Calculated properties

Formula	Symmetry	Case	Method	Remark	Result
InGaSb2	C222	Cd substituting for In, 1 in 8	DFT (r2SCAN)	-	cell parameter a 3.235 Å; unit-cell parameter b 7.881 Å; c-axis length 7.994 Å; average of the 6 shortest interatomic distances from the doping site 3.071 Å; ΔV/V (per-atom volumes) -0.454 %
BaMg6Al2	P4/mmm	Sn substituting for Mg (12-fold site), 1 in 48	DFT-PBEsol	-	density of electronic states g(E) within roughly 0.4 eV on either side of the Fermi level 0.442 states/eV per atom
NiAgAl<sub>2</sub> intermetallic	P4/mmm, tetragonal	point defect Ni<sub>Al</sub><sup>×</sup>, 32-atom simulation cell, with respect to the elemental phases	hybrid DFT (HSE06)	doubtful: it includes the strain energy of another functional's geometry	energy of formation 0.40 eV
Pt2Pd8Bi	C2/m	(100) surface, 20.7 Å film	hybrid DFT (HSE06)	-	density of electronic states g(E) within roughly 0.2 eV on either side of the Fermi level 0.663 states/eV per atom
PdAu4Al	Amm2	(010) surface, 8.0 Å film	hybrid DFT (HSE06)	-	density of electronic states g(E) within roughly 0.2 eV on either side of the Fermi level 0.360 states/eV per atom
Al1 Ga1 Mg1 Se2 Te2	P1, triclinic	point defect Bi<sub>Se</sub> (site 1 of 2), substituted fraction x = 1/10	hybrid DFT (HSE06)	-	calculated largest eigenvalue gap in the neighborhood of the Fermi level 1.111 eV; calculated E<sub>LUMO</sub> − E<sub>HOMO</sub> 1.111 eV; total magnetic moment per cell 1 μ_B; maximum local spin moment 0.313 μ_B
monoclinic Y2O3	C2/m	Se substituting for O (site 5 of 5), 1 in 18	hybrid DFT (HSE06)	-	average of the 5 shortest interatomic distances from the doping site 2.765 Å; ΔV/V (per-atom volumes) 5.225 %
Ca1 Co2 N1 Si2	I4/mmm, tetragonal	point defect P<sub>N</sub>, substituted fraction x = 1/5	HSE12	-	density of electronic states g(E) within roughly 0.4 eV on either side of the Fermi level 0.253 states/eV per atom
Zr<sub>4</sub>MoIn<sub>3</sub> intermetallic	P4/mmm, tetragonal	-	r2SCAN+SOC	-	density of electronic states g(E) within roughly 0.4 eV on either side of the Fermi level 0.607 states/eV per atom
RuRh<sub>5</sub>Al<sub>6</sub> intermetallic	Immm, orthorhombic	(001) face, 12.6 Å thin film	optB88-vdW	-	density of electronic states g(E) within roughly 0.2 eV on either side of the Fermi level 0.351 states/eV per atom
scandium vanadium oxide (ScVO<sub>3</sub>)	R-3, rhombohedral	(11-20) face, 5.1 Å thin film	PET-OMat-S (machine-learned potential)	-	surface energy γ 1.35 J m-2
cesium silver chloride (Cs<sub>2</sub>AgCl<sub>7</sub>)	C2/m, monoclinic	point defect V<sub>Cl</sub><sup>×</sup> (4-fold site), 30-atom supercell	rev-vdW-DF2	-	total magnetic moment per cell 0.991 μ_B; maximum local spin moment 0.125 μ_B
iron thallium tin oxide (Fe<sub>2</sub>TlSnO<sub>6</sub>)	R3, rhombohedral	point defect As<sub>Sn</sub>, substituted fraction x = 1/4	vdW-DF	-	maximum local spin moment 3.727 μ_B
I3 Nb1 O1	C2, monoclinic	-	PBEsol+DMFT	-	maximum long-time d-shell magnetic moment in the paramagnetic phase 0.015 μ_B; largest instantaneous d-shell moment m<sub>inst</sub> 1.564 μ_B
tungsten chromium boride (WCrB)	Pnma, orthorhombic	(001) face, 10.6 Å thin film	rMGGAC	-	vacuum work function 4.45 eV
As4 Co3 P4 Rh1	P1, triclinic	-	optPBE-vdW	-	calculated band gap 0.35 eV
B3 N2 P1(100) surface	I-4m2, tetragonal	5.5 Å thin film	TASK	-	valence band maximum below the vacuum level 4.24 eV
Ti<sub>5</sub>In<sub>4</sub> intermetallic	-	(110)-cut slab, thickness ≈ 7 Å, Al substituted for the outermost In	PBEsol+DMFT	-	maximum long-time d-shell magnetic moment in the paramagnetic phase 0.396 μ_B; largest instantaneous d-shell moment m<sub>inst</sub> 1.728 μ_B; mass enhancement m*/m 1.303
Cs1 Hg2 Se1 Te3 Tl1	P1, triclinic	-	PET-MAD-S 1.6+D3(BJ) (machine-learned potential)	-	formation energy -0.46 eV atom⁻¹
LaY<sub>3</sub>Hf<sub>3</sub> intermetallic	Amm2, orthorhombic	-	r2SCAN+SOC	doubtful: it includes the strain energy of another functional's geometry	formation energy 0.16 eV atom⁻¹
Au2Zn3Sn2	P63/mmc	In substituting for Sn, 1 in 12	MS0	-	density of electronic states g(E) within roughly 0.4 eV on either side of the Fermi level 0.294 states/eV per atom
titanium vanadium germanide (Ti<sub>2</sub>VGe<sub>6</sub>)	C222, orthorhombic	(001) face, 20.0 Å thin film	WC	doubtful: it includes the strain energy of another functional's geometry	surface energy γ 1.68 J m-2
Sc5Sb4Se	Immm	neutral Se-on-Sb antisite (site 2 of 2), 30-atom cell, from the pure elements	DFT (LDA)	doubtful: it includes the strain energy of another functional's geometry	energy of formation -1.08 eV
nickel gallium antimonide (Ni<sub>8</sub>Ga<sub>2</sub>Sb)	-	(001)-cut slab, ~11 Å thick, indexed on the ordered crystal's axes, outermost Ni replaced by Ru	DFT (r2SCAN)	-	net magnetic moment μ 0.24 μB/atom